Computed values

trigonal Ti$_{2}$SnO$_{6}$ in P-31m, vacant O site (Va$_{O}$)
functional: r2SCAN with HSE06 band edges
remark: further charges may be stable
ZPL position for hole capture by a center of charge 0: 2.55 eV
d$_{FC}$ (hole capture, initial charge state 0): 1.12 eV
mean energy of the phonons coupled to hole capture by a centre of charge 0: 55 meV
lower bound to the Huang-Rhys S factor for hole capture at a centre in charge state 0: 20.5
classical barrier for nonradiative hole capture in charge state 0: 0.46 eV
vertical emission energy for radiative hole capture by the 0 state: 1.43 eV

triclinic NaPO$_{3}$ in P-1, substitutional C on the O site (C$_{O}$), site 2i at 0.13 0.91 0.24
functional: hybrid DFT (HSE06)
remark: further charges may be stable
(2+/0) transition level above the valence band: 2.45 eV
(2+/0) transition level below the conduction band: 4.76 eV
(0/-) acceptor level above the valence band: 3.76 eV
(0/-) acceptor level below the conduction band: 3.44 eV
(-/2-) double acceptor level above the valence band: 5.54 eV
(-/2-) double acceptor level below the conduction band: 1.66 eV

orthorhombic TbZn$_{3}$ in Pnma, (001) slab, terminated by Tb over Zn
functional: DFT (r2SCAN)
E$_{surf}$: 1.27 J/m^2

Ca4ZnGa3 in Pmm2, (100) surface, ending in Ca2ZnGa over Ca2Ga2 and, on the other side, ending in Ca2Ga2 over Ca2ZnGa
functional: DFT (r2SCAN)
γ$_{avg}$: 0.78 J/m^2
mean surface stress (f$_{xx}$ + f$_{yy}$)/2 (tension positive): -0.1 N/m

spinel ZnSc$_{2}$O$_{4}$, vacant O site (Va$_{O}$)
functional: r2SCAN with HSE06 band edges
remark: further charges may be stable
(2+/+) double donor level above the valence band: 3.09 eV
(2+/+) double donor level below the conduction band: 1.79 eV
(+/0) donor level above the valence band: 3.24 eV
(+/0) donor level below the conduction band: 1.64 eV

K4ZnBi2 in C2221, (010) surface, ending in half a plane of K over K2Zn
functional: r2SCAN+rVV10
scalar surface stress ½ Tr f (positive if tensile): 0.2 N/m

Y4Fe3B6 in C2/m, (110) surface, ending in Y over 2 B and Y
functional: DFT (r2SCAN)
work function φ: 2.67 eV

ilmenite-type ZnTiO3 in R-3, Al on Ti's site
functional: r2SCAN with HSE06 band edges
E$_{ZPL}$ (electron capture, initial charge 0): 3.93 eV
lattice reorganization energy λ (e⁻ capture, initial q = 0): 1.03 eV
mean phonon energy ħω for electron capture at q = 0: 56 meV
S (Huang–Rhys, lower bound) for e⁻ capture at q = 0: 18.5
classical electron capture barrier ΔE$_{b}$ (initial charge 0): 2.04 eV
emission peak energy for radiative electron capture in charge state 0: 2.90 eV

B2 NiAl in Pm-3m, dilute Nb solute
functional: DFT (r2SCAN)
remark: it replaces Al
dissolution energy at saturation: 0.66 eV
change in volume on solute incorporation: 7.3 Å³ per solute atom

monoclinic Sr$_{6}$ZnN in C2/m
functional: r2SCAN+rVV10
formation energy from the elements: -0.25 eV/atom

Ag2In2Se3S in C2, In vacancy
functional: r2SCAN+rVV10 with HSE06 band edges
remark: further charges may be stable
number of singly occupied orbitals in the 0 charge state: 1
number of singly occupied orbitals in the -1 charge state: 0.00
number of singly occupied orbitals in the -3 charge state: 0.00

hexagonal Tb$_{3}$CuSiSe$_{7}$ in P6$_{3}$, antisite Si on the Cu sublattice (Si$_{Cu}$)
functional: r2SCAN with HSE06 band edges
remark: further charges may be stable
number of singly occupied orbitals in the +2 charge state: 1
number of singly occupied orbitals in the +1 charge state: 0.00
number of singly occupied orbitals in the -1 charge state: 0.00

cubic Y$_{3}$Ru$_{4}$Ge$_{13}$ in Pm-3n, (210) slab, terminated by Ge (out of 3 Ge) over Ge and 4 Ge and, on the other side, terminated by 2 Ge over 2 Ge (out of 3 Ge) and Ge
functional: DFT (r2SCAN)
γ$_{avg}$: 1.12 J/m^2
mean surface stress (f$_{xx}$ + f$_{yy}$)/2 (tension positive): 0.6 N/m

rutile TiO2 in P42/mnm, interstitial Zn
functional: r2SCAN with HSE06 band edges
remark: further charges may be stable
number of singly occupied orbitals in the +2 charge state: 0.00
number of singly occupied orbitals in the +1 charge state: 1

Na2Te2O5 in C2/c, Pr on Na's site, site 8f at 0.17 0.01 0.71, in the growth that favours it most
functional: r2SCAN with HSE06 band edges
remark: further charges may be stable
formation energy ΔE$_{f}$ with the Fermi level at the center of the bandgap: 1.89 eV

monoclinic AgVTeO$_{5}$ in P2$_{1}$/c, (001) slab, terminated by a half layer of O over Te, Ag, O, O, O, V, a half layer of O and 2 O
functional: DFT (r2SCAN)
outward relaxation of surface O atoms relative to the slab center: -0.27 Å

monoclinic BiInTeS$_{2}$ in P2$_{1}$/m, substitutional Pb on the Bi site (Pb$_{Bi}$)
functional: hybrid DFT (HSE06)
(3+/-) transition level above the valence band: 0.63 eV
(3+/-) transition level below the conduction band: 0.98 eV

rhombohedral Ba(NH$_{3}$)$_{2}$Br$_{2}$ in R-3m
functional: r2SCAN+rVV10
formation energy from the elements: -0.98 eV/atom

diamond cubic Si, defect pair of Au on a lattice site and interstitial vanadium
functional: DFT (r2SCAN)
binding energy (positive means attraction) for Au$_{Si}^{0}$ + V$_{i}^{2+}$ ⇌ (Au$_{Si}$–V$_{i}$)$^{2+}$: 1.03 eV
binding energy (positive means attraction) for Au$_{Si}^{0}$ + V$_{i}^{+}$ ⇌ (Au$_{Si}$–V$_{i}$)$^{+}$: 1.36 eV
binding energy (positive means attraction) for Au$_{Si}^{-}$ + V$_{i}^{+}$ ⇌ (Au$_{Si}$–V$_{i}$)$^{0}$: 1.75 eV
binding energy (positive means attraction) for Au$_{Si}^{-}$ + V$_{i}^{0}$ ⇌ (Au$_{Si}$–V$_{i}$)$^{-}$: 1.72 eV

tetragonal perovskite BaTiO$_{3}$, substitutional Cu on the Ba site (Cu$_{Ba}$)
functional: r2SCAN with HSE06 band edges
remark: By its imaginary polar vibration the perfect crystal would distort at 0 K, and these numbers are for the undistorted form
(+/0) donor level above the valence band: 1.38 eV
(+/0) donor level below the conduction band: 1.93 eV
(0/-) acceptor level above the valence band: 2.60 eV
(0/-) acceptor level below the conduction band: 0.71 eV

α-Si$_{3}$N$_{4}$ in P31c, interstitial Zn (Zn$_{i}$), in the growth that favours it most
functional: r2SCAN with HSE06 band edges
remark: further charges may be stable
formation energy ΔE$_{f}$ with the Fermi level at the center of the bandgap: 3.52 eV

orthorhombic Si$_{2}$(CN$_{2}$)N$_{2}$ in Aea2, substitutional Co on the C site (Co$_{C}$)
functional: r2SCAN with HSE06 band edges
number of singly occupied orbitals in the 0 charge state: 3
number of singly occupied orbitals in the -2 charge state: 3
number of singly occupied orbitals in the -3 charge state: 2

MoSeTe in P6$_{3}$/mmc, random alloy
functional: r2SCAN+rVV10
formation energy from the elements: -0.52 eV/atom

ZnIn4Ga in I422, (110) surface, ending in 2 In over In
functional: DFT (r2SCAN)
work function φ: 4.05 eV